Calculated properties

crystal & symmetry & case & theory & remark & result \\
\hline
gas-phase reaction HfH(OMe)3 → Hf(OMe)3 + H & - & - & a collision-limit estimate on PBE0-D3(BJ) & not checked against measurements & common logarithm of an upper bound on the high-pressure-limit rate constant in s⁻¹ at 200 °C -16.9; common logarithm of an upper bound on the high-pressure-limit rate constant in s⁻¹ at 300 °C -10.8; common logarithm of an upper bound on the high-pressure-limit rate constant in s⁻¹ at 400 °C -6.4 \\
adsorbate-free Ta(110) & - & surface Ta atom (bonded to 10 Ta, and to C and O of the adsorbate; 0.1 Å above the adsorbate-free surface's top heavy atom; one of 4 alike) beside the adsorbed product of the step Ru(dmbd)(CO)3 → Ru(dmbd)(CO)2* + CO* (dmbd = 2,3-dimethylbutadiene), surface coverage 0.81 nm⁻² & r2SCAN on r2SCAN+rVV10 geometries & the product may have lower forms & ground-state q_Bader(Ta) 0.28 e; atoms-in-molecules (AIM) charge on Ta with the core vacancy present and its charge counted -0.42 e; initial-state Ta 4f7/2 CLS range over like atoms (max − min) 0.17 eV \\
tetragonal BTO & P4mm, No. 99 & W_i, optimal growth conditions for doping, W at 0 eV on a chemical-potential scale where the pure element is 0 & r2SCAN with HSE06 band edges & the perfect host is probably unstable at 0 K; a lower state may be missing; the guest may have taken a host atom's site; not checked against measurements & charge-state +4 formation energy (EF at the VB maximum) -5.16 eV; charge-state +3 formation energy (EF at the VB maximum) -2.47 eV \\
dissociative ionization of gaseous SnCl(OH)2 to SnCl(OH)⁺ + OH + 2e⁻ by electron impact & - & - & B2GP-PLYP-D3(BJ)//ωB97X-D3(BJ) & not checked against measurements & thermochemical threshold Eth(0 K) 11.49 eV \\
amorphous In-Ga oxide (In:Ga = 1:2) & - & O atom (bonded to 1 In and 2 Ga at 1.80 to 2.09 Å), defect-free, quenched sample 1 & r2SCAN with semicore states & such values missed their lab check; a learned potential made the glass & ¹⁷O quadrupolar coupling constant C_Q 5.75 MHz \\
scission of SiF2CH3* into SiFCH3* and F* on the (011) face of IrSi terminated by Si (axes b < a < c) & - & - & RPBE//rev-vdW-DF2 & - & energy barrier for the surface reaction from the adsorbed initial state 0.11 eV \\
MgCl2(10-14) & - & ligand transfer Cl* + Hhfac → hfac* + HCl, which hands hfac to a top Mg atom (originally bonded to 5 Cl), 1.56 nm² cell & r2SCAN+rVV10 & the saddle may be that of another motion & interatomic O-Mg distance in the activated complex (bond made by the reaction) 2.01 Å; interatomic H-Cl distance in the activated complex (bond made by the reaction) 1.29 Å; interatomic H-O distance in the activated complex (bond cleaved by the reaction) 3.05 Å; Cl-Mg interatomic distance at the saddle point, shorter of two bonds the reaction breaks 2.64 Å; Cl-Mg distance at the transition state, a bond that the reaction breaks, longer of two 3.67 Å; minimum possible magnitude of the TS imaginary frequency 123 1/cm \\
α-cristobalite SiO2(101) with 4.9 single silanols per nm² & - & reaction Y-O-H* + Hf(NMe2)4 → Y-O-Hf(NMe2)3* + HNMe2 (next cycle's ligand exchange; following O-H* + YCp3 → O-Y(C5H5)2* + CpH and then O-Y(C5H5)2* + H2O → O-Y(C5H5)(OH)* + CpH and then O-Y(C5H5)(OH)* + H2O → O-Y(OH)2* + CpH; the grafted Y is bonded to three O and one OH of the surface), 1.63 nm² cell & ωB97M-V//r2SCAN+rVV10 & not checked against measurements; a surface group had already gained or lost an atom, unlike in the equation; the reference surface relaxed to a lower form; the starting fragment isn't quite the equation's & E_ads of the unreacted molecule (negative = bound) -1.84 eV; energy change from separated reactants to products still adsorbed on the surface -2.53 eV \\
hydroxylated m-HfO2(-111) with terminal and bridging OH coverages of 2.3 and 2.3 nm⁻² & - & Zr atom (bonded to 4 N, and to 2 O of the surface) of intact adsorbed Zr(NMe2)4, surface coverage 0.76 nm⁻² & r2SCAN ΔSCF on r2SCAN+rVV10 geometries & not checked against measurements; at best metastable, as a reacted form is lower; less sure for a transition metal in a compound & core-level Zr 3d5/2 binding-energy shift (relative to Zr bonded to 4 N in gaseous Zr(NMe2)4) 0.83 eV; initial-state part of the Zr 3d5/2 shift (relative to Zr bonded to 4 N in gaseous Zr(NMe2)4) 1.87 eV; final-state (screening) part of the Zr 3d5/2 shift (relative to Zr bonded to 4 N in gaseous Zr(NMe2)4) -1.04 eV \\
gaseous ZnCl(OH) & - & - & PBE0-D3(BJ) & - & Zn-Cl bond distance, center to ligand 2.065 Å; Zn-O bond distance, center to ligand 1.756 Å; intrinsic atomic orbital (IAO) charge of the central Zn atom 1.38 e; q_Bader(Zn), central atom 1.17 e \\
gas-phase ion-pair formation e⁻ + Fe(allyl) → Fe⁺ + allyl⁻ + e⁻ & - & - & PBE0-D3(BJ)//ωB97X-D3(BJ) & not checked against measurements; a ground state's spin is unsure & thermochemical threshold Eth(0 K) 8.70 eV \\
Mo3Si (trimolybdenum silicide) & Pm-3n, No. 223 & substrate-free layer, 0.78 nm thick, parallel to the (110) plane, 9 atomic layers, symmetric Si termination & RPBE on rescaled r2SCAN geometries & not checked against measurements & formation energy per atom relative to the bulk compound at 0 K (chemical potential of excess atoms taken from silicon in the diamond structure) 0.340 eV atom⁻¹; excess energy per unit nominal surface area at 0 K with diamond-structure silicon as the reference for surplus atoms 1.43 J m⁻² \\
reaction Ti(N(CH3)2)2(NH2)* → Ti(N(CH3)2)(NH2)* + N(CH3)2* on N/Ti-terminated TiN(100) & - & - & r2SCAN+rVV10//rev-vdW-DF2 & this method puts whole depositions too far uphill & reaction energy with each species adsorbed separately 0.73 eV \\
TaN & P-6m2 & WC-type structure, in shear on (11-22) along [11-2-3], other stresses relaxed & DFT (r2SCAN) & - & elastic strain energy per atom at a shear strain of 1.4% 2.0 meV atom⁻¹; elastic strain energy per atom at a shear strain of 3.5% 12.2 meV atom⁻¹; elastic strain energy per atom at a shear strain of 7% 48.1 meV atom⁻¹; elastic strain energy per atom at a shear strain of 10.5% 106.6 meV atom⁻¹; elastic strain energy per atom at a shear strain of 14% 185.4 meV atom⁻¹; elastic strain energy per atom at a shear strain of 17.5% 282.1 meV atom⁻¹ \\
O_i point defect near the interface of a-Al2O3 on a-InGaZnO4 & - & amorphous InGaZnO4 layer, 2.3 Å away from interface 1, bonded to 2 oxygen when the charge is +2, and to 2 gallium and 1 zinc when it is -2 & hybrid DFT (HSE06) & one site in one model; shallow levels aren't counted; includes a wider rearrangement of the stack; the defect moves or rebonds away from this site & stable charge state at the a-InGaZnO4 VBM 2 e; q(EF = E_CBM), a-InGaZnO4 -2 e \\
intermediate of the gas-phase ligand exchange Ir(acac)(CO)2 + BCl3 → IrCl(CO)2 + BCl2OC(CH3)(CHC(CH3)(O)) & - & singlet, with both the old and the new bonds; acac: acetylacetonate & ωB97M-V//ωB97X-D3(BJ) & not checked against measurements & ΔH_298 with respect to the isolated reactants -23.5 kJ mol⁻¹ \\
non-crystalline InGaZnO4 & - & In atom (bonded to 6 O; to 5 O without the defect; 3.77 Å from the defect) at an O vacancy holding one H (charge -1; as H on metal; the missing O was bonded to 2 In, 1 Ga and 1 Zn; nearest metals In at 1.6 Å, In at 2.0 Å, Zn at 2.2 Å, Ga at 3.3 Å and Ga at 3.4 Å) & HSE06 on r2SCAN geometries & such values missed their lab check, which had only other elements; a learned potential made the glass; metals trap two of the electrons, and in HSE06 such forms are almost never as stable as charge +1 & ¹¹⁵In quadrupolar coupling constant C_Q 288 MHz \\
La2Al2I & P6_3/mmc, No. 194 & structure optimized with r2SCAN & PBEsol + Boltzmann transport with a constant mean free path & the same calculation in r2SCAN missed its lab check; without dispersion, so weakly bound layers or chains may lie too far apart; the mean Hall coefficient's sign depends on the scattering that is assumed; so anisotropic that a polycrystal's value can lie far from the mean & low-field Hall coefficient R0 for H ∥ a at T = 295 K 1.85 ×10⁻¹⁰ m³/C; low-field ordinary RH (295 K, H ∥ c) -3.10 ×10⁻¹⁰ m³/C; 295 K ordinary Hall coeff. (low field, avg. over directions, − for electrons, + for holes) 0.204 ×10⁻¹⁰ m³/C \\
the reaction CH3CH(CH3)CH3* → CH3C(CH3)CH3* + H* on Ru/Si-terminated CsCl-type RuSi(110) & - & - & harmonic transition-state theory on optB88-vdW//rev-vdW-DF2 & the same calculation in rev-vdW-DF2 missed its lab check on barriers & log10 of the forward rate constant in s⁻¹ at 200 °C -1.5; log10 of the forward rate constant in s⁻¹ at 300 °C 0.9; log10 of the forward rate constant in s⁻¹ at 400 °C 2.6; log10 of the reverse rate constant in s⁻¹ at 300 °C, per site at unit coverages 6.0; log10 of the probability of reaction per surface impingement from the gas at 300 °C -9.8 \\
OH adsorbed on Ir(111) precovered with 7.8 CH per nm² & - & 1.03 nm² cell & RPBE//rev-vdW-DF2 & the same calculation in rev-vdW-DF2 missed its lab check on clean surfaces & formation energy with H2O(g) and H2(g) as reference states 0.66 eV; weakening of adsorption relative to the clean surface (positive if weaker) -0.01 eV \\
zinc-blende GeSi & F-43m, No. 216 & Cr_Ge, ordered host lattice, charge-neutral defect with 2 unpaired electron spins, N_defect = 1 x 10^20 cm^-3 & PBEsol (partly with r2SCAN force constants) + T-matrix and Boltzmann transport & the same calculation in r2SCAN missed its lab check; leaves out scattering by the defect's spin or reorientation; from a small supercell, whose images affect the defect strongly; the real, disordered material conducts heat much less well & lattice thermal conductivity κL at 300 K in the mass-only approximation for defect scattering 98.5 W/(m·K); lattice thermal conductivity at 300 K with defect scattering from force-constant changes only 47.3 W/(m·K) \\
Mo(110) surface with a 1/2 ML (2×1) oxygen overlayer in threefold sites & - & O atom (bonded to C, and to Mo of the surface) of intact adsorbed tricarbonyl(2,3-dimethylbutadiene)ruthenium, surface coverage 0.89 nm⁻² & RPBE ΔSCF on r2SCAN+rVV10 geometries & its lab check passed, but had no case like this; at best metastable, as a reacted form is lower & O 1s binding energy (referenced to the Fermi level, calibrated to one measured line) 530.74 eV \\
SiIN(CH3)2 on Si-terminated C54-TiSi2(111) & - & - & RPBE//rev-vdW-DF2 & the same calculation in rev-vdW-DF2 missed its lab check & formation energy w.r.t. CH4(g), NH3(g), SiH4(g), HI(g) and H2(g) 1.34 eV \\
NiAl (nickel monoaluminide) & Pm-3m, No. 221 & - & DFT (r2SCAN) & - & bulk modulus B (uniform strain, no internal relaxation) 180 GPa \\